## Ta2Si (I4/mcm), r2SCAN structure
hybrid DFT (HSE06) results
⟨v_F⟩: 5.41 ×10⁵ m/s

## LuPt₂Si₂ (I4/mmm), DFT-r2SCAN optimised crystal structure
DFT (PBEsol) results
⟨v_F⟩: 5.85 ×10⁵ m/s

## YAuGe (P6₃mc), DFT-r2SCAN optimised crystal structure
hybrid DFT (HSE06) results
remark: its Fermi surface is small, so slight doping could change this greatly
⟨v_F⟩: 4.76 ×10⁵ m/s

## LuNi4P2 (P42/mnm), r2SCAN structure
DFT (r2SCAN) results
⟨v_F⟩: 2.64 ×10⁵ m/s

## BaPtSi (P2₁3), DFT-r2SCAN optimised crystal structure
DFT (r2SCAN) results
⟨v_F⟩: 5.31 ×10⁵ m/s

## Pt₅ZnP (P4/mmm), DFT-r2SCAN optimised crystal structure
hybrid DFT (HSE06) results
⟨v_F⟩: 7.10 ×10⁵ m/s

## LuAlSi (Cmcm), r2SCAN-optimized geometry with lattice parameters a < c < b
DFT (PBEsol) results
⟨v_F⟩: 7.19 ×10⁵ m/s

## tetragonal LaC2 (I4/mmm), r2SCAN structure
DFT (r2SCAN) results
⟨v_F⟩: 8.50 ×10⁵ m/s

## K₂Hg₇ (P3̄m1), DFT-r2SCAN optimised crystal structure
DFT (r2SCAN) results
⟨v_F⟩: 7.77 ×10⁵ m/s

## B2 TiFe, DFT-r2SCAN optimised crystal structure
DFT (PBEsol) results
⟨v_F⟩: 5.62 ×10⁵ m/s

## SrPb (Cmcm), after r2SCAN structural relaxation, unit cell with c < a < b
LAK results
⟨v_F⟩: 6.10 ×10⁵ m/s

## YRh3B2 (P6/mmm), r2SCAN structure
LAK results
⟨v_F⟩: 6.09 ×10⁵ m/s

## Zr₂TlC (P6₃/mmc), DFT-r2SCAN optimised crystal structure
DFT (PBEsol) results
⟨v_F⟩: 6.20 ×10⁵ m/s

## NbPd₂ (Immm), crystal structure from r²SCAN, cell edges a, b, c in order of increasing length
DFT (PBEsol) results
⟨v_F⟩: 5.91 ×10⁵ m/s

## Zr₄NiP (P4/mcc), DFT-r2SCAN optimised crystal structure
DFT (PBEsol) results
⟨v_F⟩: 2.64 ×10⁵ m/s

## Pd2As (P-62m), r2SCAN structure
DFT (r2SCAN) results
⟨v_F⟩: 4.88 ×10⁵ m/s

## AuCu3-type LaPd₃, DFT-r2SCAN optimised crystal structure
DFT (r2SCAN) results
⟨v_F⟩: 8.22 ×10⁵ m/s

## Pd₃Pb₂Se₂ (R3̄m), DFT-r2SCAN optimised crystal structure
DFT (r2SCAN) results
⟨v_F⟩: 3.77 ×10⁵ m/s

## BaNb4O6 (P4/mmm), r2SCAN structure
DFT (r2SCAN) results
⟨v_F⟩: 5.29 ×10⁵ m/s

## NbAu₂ (P6/mmm), DFT-r2SCAN optimised crystal structure
DFT (r2SCAN) results
remark: the lattice has imaginary phonons at 295 K in one or more functionals
⟨v_F⟩: 7.71 ×10⁵ m/s

## LuPt2B (P6222), r2SCAN structure
DFT (PBEsol) results
⟨v_F⟩: 3.18 ×10⁵ m/s

## Cs4Au7Sn2 (R-3m), r2SCAN structure
hybrid DFT (HSE06) results
⟨v_F⟩: 6.08 ×10⁵ m/s

## Ba₂NiSi₃ (P6̄2m), DFT-r2SCAN optimised crystal structure
r2SCAN + SOC results
⟨v_F⟩: 4.44 ×10⁵ m/s

## HfRhSi (Pnma), r2SCAN-optimized geometry with lattice parameters b < a < c
DFT (PBEsol) results
⟨v_F⟩: 2.84 ×10⁵ m/s

## YGa₂ (P6/mmm), DFT-r2SCAN optimised crystal structure
DFT (PBEsol) results
remark: the lattice has imaginary phonons at 295 K in one or more functionals
⟨v_F⟩: 6.97 ×10⁵ m/s

## CaPdPb (Pnma), r2SCAN-optimized geometry with lattice parameters b < a < c
DFT (PBEsol) results
⟨v_F⟩: 5.43 ×10⁵ m/s

## Li (Fm3̄m), DFT-r2SCAN optimised crystal structure
DFT (r2SCAN) results
⟨v_F⟩: 9.33 ×10⁵ m/s

## BaAg₅ (P6/mmm), DFT-r2SCAN optimised crystal structure
LAK results
⟨v_F⟩: 7.65 ×10⁵ m/s

## LaNi₂B₂C (I4/mmm), DFT-r2SCAN optimised crystal structure
LAK results
⟨v_F⟩: 5.16 ×10⁵ m/s

## famatinite-type Cu₃SbSe₄, DFT-r2SCAN optimised crystal structure
hybrid DFT (HSE06) results
remark: its Fermi surface is small, so slight doping could change this greatly
⟨v_F⟩: 2.71 ×10⁵ m/s

## α-V₂C, r2SCAN-optimized geometry with lattice parameters a < c < b
DFT (r2SCAN) results
⟨v_F⟩: 2.52 ×10⁵ m/s

## Co2Si-type Ni₂Ge, r2SCAN-optimized geometry with lattice parameters b < a < c
DFT (r2SCAN) results
⟨v_F⟩: 4.33 ×10⁵ m/s